otherwise Cl-covered Si(001)-2×1, reaction H2S(g) → SH* + H* (dissociative adsorption) at the two atoms of one dimer (bare Si and bare Si), 2.36 nm² cell by transition-state theory on RPBE//r2SCAN+rVV10 (remark: r2SCAN+rVV10 missed its lab check on barriers) -> lg(k/s⁻¹), adsorbed state → TS, at 400 °C 11.7, lg(k/s⁻¹), adsorbed state → TS, at 600 °C 12.0, lg(k/s⁻¹), adsorbed state → TS, at 800 °C 12.1, lg(k/s⁻¹), adsorbed state → TS, at 1000 °C 12.2
amorphous SiO2 surface bearing 4.1 OH groups per nm², reaction O-H* + SiH3(NiPr2) → O-SiH3* + HNiPr2 (first ligand exchange), in-plane supercell area 1.45 nm² by transition-state theory on ωB97M-V//r2SCAN+rVV10 (remark: r2SCAN+rVV10 missed its lab check on barriers; one patch of a glass that a learned potential made; the products lie above the transition state; the reference surface relaxed to a lower form) -> lg(k/s⁻¹), adsorbed state → TS, at 100 °C 8.8, lg(k/s⁻¹), adsorbed state → TS, at 200 °C 9.5, lg(k/s⁻¹), adsorbed state → TS, at 300 °C 10.0, lg(k/s⁻¹), adsorbed state → TS, at 400 °C 10.3
otherwise clean silicon (001)-(2×1) surface, reaction H* + H* → H2(g) (recombinative desorption) at the two atoms of one dimer (Si-H and Ge-H), in-plane supercell area 2.36 nm² by transition-state theory on RPBE//r2SCAN+rVV10 (remark: r2SCAN+rVV10 missed its lab check on barriers; a higher saddle may lie on the way; other bonds change too; the surface rearranged as it relaxed) -> base-10 logarithm of the barrier-crossing rate constant in s⁻¹ at 400 °C 0.3, base-10 logarithm of the barrier-crossing rate constant in s⁻¹ at 600 °C 3.3, base-10 logarithm of the barrier-crossing rate constant in s⁻¹ at 800 °C 5.3, base-10 logarithm of the barrier-crossing rate constant in s⁻¹ at 1000 °C 6.6